We ran r2SCAN+SOC on tetragonal Cu3PtGa4 (space group P4/mmm) (keeping the Ir3PtGa4 lattice) and found that its electronic DOS in a window of about ±0.2 eV centered on the Fermi energy is 0.323 states/eV per atom.